Formula & Space group & Method & Mean atomic volume [A^3/atom] \\
\hline
HfTiSe2Te2 & Pm & rev-vdW-DF2 & 26 \\